Simulation summary

Crystal & Symmetry & System & measured & Theory & Result \\
\hline
monoclinic ordered Ga0.75Al0.25As & Cm & - & - & DFT-PBEsol & lattice constant a 13.28 Å; lattice constant b 4.007 Å; lattice constant c 6.934 Å; density 4.898 g/cm³; mean distance to the nearest neighbour 2.451 Å; β of the conventional cell 100.1 ° \\
orthorhombic Hf2ZrTiO8 & Pmm2 & at 4.5 gigapascals & - & DFT-PBEsol & lattice constant a 3.504 Å; lattice constant b 7.014 Å; lattice constant c 5.099 Å; density 8.269 g/cm³; mean distance to the nearest neighbour 1.996 Å; shortest distance from O to its first shell of neighbours 1.926 Å \\
monoclinic TiTa2NbC4 & P2/m & +1.5% biaxial strain parallel to (001) & - & DFT (r2SCAN) & lattice constant a 5.516 Å; lattice constant b 3.189 Å; lattice constant c 5.404 Å; density 10.23 g/cm³; mean distance to the nearest neighbour 2.230 Å; shortest distance from Ta to its first shell of neighbours 2.225 Å \\
willemite-II trisilicon tetranitride & - & - & Si3N4 (hexagonal): density = 3.2 g/cm³ (293 K) & DFT-PBE & lattice constant a 6.488 Å; density 3.412 g/cm³; mean distance to the nearest neighbour 1.756 Å \\